{"compound": "TaWN2 (11-20) surface", "space_group": "P-6m2", "system": "5.8-Å-thick slab", "method": "r²SCAN+SOC", "work function [eV]": 4.60}
{"compound": "AgCoAl (110) surface", "space_group": "I4mm", "system": "12.2-Å-thick slab", "method": "PBE", "work function [eV]": 4.42}
{"compound": "orthorhombic nickel germanide (100) surface", "space_group": "Pnma", "system": "5.4-Å-thick slab", "method": "PBE", "work function [eV]": 4.44}
{"compound": "AuCuSn2", "system": "(010) film, about 11 Å thick ({0001} on the underlying hexagonal axes), with Si for the outermost Sn", "method": "PBE", "work function [eV]": 4.70}
{"compound": "Cs2GeI6 (111) surface", "space_group": "Fm-3m", "system": "19.6-Å-thick slab", "method": "PBEsol", "work function [eV]": 5.48}
{"compound": "Ta2W2CN3 (11-20) surface", "space_group": "P3m1", "system": "4.4-Å-thick slab", "method": "PBEsol", "work function [eV]": 4.32}
{"compound": "TaWMo (110) surface", "space_group": "I4mm", "system": "11.2-Å-thick slab", "method": "PBE", "work function [eV]": 4.60}
{"compound": "CoPtAl2", "space_group": "P21", "system": "(001) surface, 14.2 Å film", "method": "PBEsol", "work function [eV]": 4.67}